* clean β-Si₃N₄(0001) surface, surface Si atom (bonded to H and 3 N; 0.3 Å below the adsorbate-free surface's top heavy atom) beside reacted SiH2(NEt2)2 (split into C8H21N2Si (on N and Si) and H (on Si)), coverage = 0.67/nm2: PBEsol ΔSCF on r2SCAN+rVV10 geometries (remark: its lab check passed, but had no case like this; the surface is metastable, as it has a lower form; other products may be lower) Si 2p3/2 BE (vs. E_vac of the adsorbate-free surface, one-point calibration to experiment) 106.90 eV, ΔBE(Si 2p3/2) vs. the substrate peak 0.17 eV
* Si₀.₅Ge₀.₅(100)-(2×1) with the dangling bond of every dimer atom saturated by one Cl, surface Si atom (bonded to Si and 2 Ge, and to C of the adsorbate; 2.0 Å below the adsorbate-free surface's top heavy atom) beside reacted AlMe2Cl (split into CH3AlCl2 (with Cl from the slab, on Cl) and CH3 (on Si)), coverage = 0.82/nm2: PBEsol ΔSCF on r2SCAN+rVV10 geometries (remark: its lab check passed, but had no case like this; one random arrangement of the alloy; other products may be lower) Si 2p3/2 BE (vs. E_vac of the adsorbate-free surface, one-point calibration to experiment) 105.36 eV, ΔBE(Si 2p3/2) vs. the substrate peak 0.00 eV
* clean m-HfO₂(001), Si atom (in C3H9Si; bonded to 3 C, and to O of the surface) of reacted SiHMe3 (split into C3H9Si (on Hf and O) and H (on Hf)), coverage = 0.95/nm2: r2SCAN ΔSCF on r2SCAN+rVV10 geometries (remark: its lab check passed, but had no case like this; the surface is metastable, as it has a lower form; other products may be lower) Si 2p3/2 BE (vs. E_vac of the adsorbate-free surface, one-point calibration to experiment) 106.56 eV
* bare Si(100) in the p(2×2) buckled-dimer reconstruction, surface Si atom (bonded to 2 Si, and to O of the adsorbate; 0.3 Å below the adsorbate-free surface's top heavy atom; one of 2 alike) beside reacted RuO4 (inserted into a surface Si-Si bond), coverage = 0.85/nm2: r2SCAN ΔSCF on r2SCAN+rVV10 geometries (remark: its lab check passed, but had no case like this; other products may be lower) Si 2p3/2 BE (vs. E_vac of the adsorbate-free surface, one-point calibration to experiment) 105.06 eV, ΔBE(Si 2p3/2) vs. the substrate peak 0.82 eV, initial-state term of ΔEB(Si 2p3/2) relative to the substrate line 0.58 eV, final-state (screening) contribution to the Si 2p3/2 binding energy shift from the substrate line 0.24 eV